According to DD-r2SCAN, a chromium-on-lanthanum substitution in A-type lanthanum oxide (spin-polarized, total moment 0 μB at charge state +3 and 1 μB at charge state +2) has a total mass-weighted distortion ΔQ (+3/+2) of 3.10 amu^½ Å and a maximum ionic displacement between the +3 and +2 charge states of 0.24 Å.
At the HSE06 level, O_i near the m-HfO₂(001)/a-SiO₂ interface (monoclinic HfO₂ region, 0.1 Å from interface 1, coordination changing from 1 O at q = +2 to 2 Si at q = -2) (remark: one site in one model; includes a wider rearrangement of the stack; the defect moves or rebonds away from this site; not converged with the cell's size; its depth differs with its charge; this method missed its lab check; includes rebonding) shows a mass-weighted distortion ΔQ (+2/-1) of 28.2 amu^½ Å.
According to HSE06, interstitial Si near the interface of SiO2 on Si(001) (model 3) (1.0 Å from interface 1 in a-SiO₂, bonded to 3 O for q = +2 and to 1 H + 3 Si for q = 0) (remark: one site in one model; one charge is only metastable; the defect moves or rebonds away from this site; this method missed its lab check; includes rebonding) has a mass-weighted distortion ΔQ (+2/+1) of 19.1 amu^½ Å.
At the HSE06 level, a nitrogen-on-oxygen substitution in cubic yttrium oxide (Ia-3, No. 206) (spin-polarized, total moment 0 μB at charge state +1 and 1 μB at charge state 0) (remark: one charge is never the lowest (negative U); the spin is unsure) shows a total mass-weighted distortion ΔQ (+1/0) of 5.60 amu^½ Å and a maximum ionic displacement between the +1 and 0 charge states of 0.82 Å.
At the r2SCAN level, a nitrogen–hydrogen defect pair (N_O–Hᵢ) in alpha-quartz silica (P3₂21, No. 154) (total magnetic moment 1 μB for q = -1 and 0 μB for q = -2, metastable configuration at q = -2) (remark: one charge is never the lowest (negative U); the pair isn't bound at some charges) shows a total mass-weighted distortion ΔQ (-1/-2) of 3.99 amu^½ Å and a maximum ionic displacement between the -1 and -2 charge states of 0.86 Å.
According to HISS, a cobalt-on-aluminum substitution in rhombohedral lanthanum aluminate (R-3c, No. 167) (spin-polarized, total moment 3 μB at charge state -1 and 2 μB at charge state -2) has a total mass-weighted distortion ΔQ (-1/-2) of 2.24 amu^½ Å and a maximum ionic displacement between the -1 and -2 charge states of 0.08 Å.
According to HISS, a fluorine-on-oxygen substitution in bromellite (beryllium oxide) (total magnetic moment 1 μB for q = -2 and 0 μB for q = -3, metastable configuration at q = -3) (remark: one charge is never the lowest (negative U)) has a total mass-weighted distortion ΔQ (-2/-3) of 2.86 amu^½ Å and a maximum ionic displacement between the -2 and -3 charge states of 0.47 Å.
At the r2SCAN level, Sn on Si's site next to interstitial N in diamond cubic Si (Fd-3m) (net spin 1 μB at charge 0 and 0 μB at charge -1, in a metastable form at charge 0) shows a total mass-weighted distortion ΔQ (0/-1) of 2.26 amu^½ Å and a maximum ionic displacement between the 0 and -1 charge states of 0.30 Å.
According to HSE06, a Ga vacancy near the interface of pseudomorphic In0.5Ga0.5As on InP(001) (5.2 Å into the In0.5Ga0.5As from interface 1, at a site bonded to 4 As) (remark: one site in one model; one charge is only metastable; the defect moves or rebonds away from this site; not converged with the cell's size; this method missed its lab check; includes rebonding) has a mass-weighted distortion ΔQ (+3/+1) of 33.3 amu^½ Å.
According to r2SCAN, a sulfur–hydrogen defect pair (S_O–Hᵢ) in β-gallium oxide (3-fold Ga-coordinated O site, mean distance 1.91 Å, total magnetic moment 0 μB for q = +3 and 1 μB for q = +2) (remark: one charge is never the lowest (negative U); the pair isn't bound at some charges) has a total mass-weighted distortion ΔQ (+3/+2) of 5.64 amu^½ Å and a maximum ionic displacement between the +3 and +2 charge states of 0.83 Å.
According to HSE06, O interstitial near the amorphous HfO₂/amorphous InGaZnO₄ interface (1.1 Å into the amorphous HfO2 from interface 2, bonded to 1 Hf + 1 O + 1 Zn at charge +2, bonded to 3 Hf at charge -2) (remark: one site in one model; this method missed its lab check; includes rebonding) has a mass-weighted distortion ΔQ (0/-2) of 11.3 amu^½ Å.
At the HSE06 level, a zinc–hydrogen defect pair (Zn_Al–Hᵢ) in alpha-alumina (spin-polarized, total moment 1 μB at charge state -1 and 0 μB at charge state -2) (remark: one charge is never the lowest (negative U); the pair isn't bound at some charges) shows a total mass-weighted distortion ΔQ (-1/-2) of 2.60 amu^½ Å and a maximum ionic displacement between the -1 and -2 charge states of 0.27 Å.